DFT results

According to r²SCAN, CaIn2N2 (space group R-3m) has a density of 6.27 g/cm³, a cohesive energy of 3.78 eV/atom and a states at Fermi level of 0.00 per eV per atom. At the r2SCAN+rVV10 level, NH4CoF3 (space group I4/mcm, tetragonal) shows a density of 3.27 g/cm³, an energy above competing phases of -20 meV/atom and a cohesive energy of 3.83 eV/atom. At the r²SCAN level, Cs2Be2O3 (space group P6/mmm, hexagonal) shows a density of 3.83 g/cm³, an energy above competing phases of 81 meV/atom and a cohesive energy of 4.69 eV/atom. According to r2SCAN+rVV10, Li2Ca(CO3)2 (space group R-3, rhombohedral) has a density of 2.53 g/cm³ and a cohesive energy of 5.66 eV/atom. According to r²SCAN, GdHTe (space group P-6m2, hexagonal) has a density of 7.86 g/cm³, an energy above competing phases of -112 meV/atom and a cohesive energy of 4.21 eV/atom. According to r2SCAN+rVV10, NaCd2InTe4 (space group I-4, tetragonal) has a density of 5.04 g/cm³, an energy above competing phases of 37 meV/atom and a cohesive energy of 2.64 eV/atom. At the r²SCAN level, K2GeO2S (space group C2/m, monoclinic) shows a density of 2.76 g/cm³, an energy above competing phases of 34 meV/atom and a cohesive energy of 3.99 eV/atom. According to r²SCAN, MgGe(BO3)2 (space group P-31c) has a density of 4.06 g/cm³, an energy above competing phases of 19 meV/atom and a cohesive energy of 5.96 eV/atom. At the r²SCAN level, BaRe(PO4)2 (space group C2/m, monoclinic) shows a density of 5.06 g/cm³, an energy above competing phases of -2 meV/atom and a cohesive energy of 5.72 eV/atom. According to r²SCAN, Sc2Bi (space group I4/mmm, tetragonal) has a density of 6.84 g/cm³, an energy above competing phases of 184 meV/atom, a cohesive energy of 3.92 eV/atom and a states at Fermi level of 0.79 per eV per atom. At the r2SCAN+rVV10 level, LiBeN (space group P63mc) shows a density of 2.03 g/cm³ and a cohesive energy of 4.41 eV/atom. Experimentally, AuCd (trigonal, P31m) has a density of 14.02 g/cm³ (298 K, X-ray density, X-ray diffraction). According to r²SCAN, AuCd (space group P2221, orthorhombic) has a density of 13.00 g/cm³, an energy above competing phases of 91 meV/atom, a cohesive energy of 2.37 eV/atom and a states at Fermi level of 0.33 per eV per atom.